When Au2Ti [I4/mmm] (+2.4% equibiaxial strain in (100)) is calculated with r2SCAN, the net magnetic moment μ is 0.20 Bohr magnetons per atom.
When MgNiP [P4/nmm] is calculated with PBEsol+DMFT, the largest lasting magnetic moment of any d shell in the paramagnetic regime is 0.087 μ_B, the largest instantaneous d-shell moment m_inst is 0.949 μ_B and the mass enhancement m*/m is 1.253.
We ran BLYP on Cs2AsBr5 [I4mm] and found that its calculated E_gap is 2.69 eV.
We ran HSE06 on Al2ScSn [P4/mmm] and found that its DOS within ~0.2 eV of EF is 0.449 states/eV per atom.
When As5Ga6P [P-4m2] is calculated with HSE06, the calculated E_gap is 1.60 eV.
We ran DD-RSH-CAM on 3R-MoS2 (at 1 GPa) and found that its calculated E_gap is 1.34 eV.
When BiNa2O4Y [P2/m] is calculated with r2SCAN, the cell length a is 5.896 Å, the b is 3.449 Å, the c is 6.014 Å, the ρ_calc is 5.884 g/cm^3, the mean NN distance is 2.365 Å and the ∠(a, c) of the conventional cell is 109.7 deg.
We ran PET-MAD-S 1.6 (machine-learned potential) on CdCu4Sc [F-43m] (+2.4% (110) biaxial strain, out-of-plane dimension fixed) and found that its E_strained − E_unstrained is 11.65 meV/atom and its direction-averaged in-plane stress σip (positive for tension) is 5.184 GPa.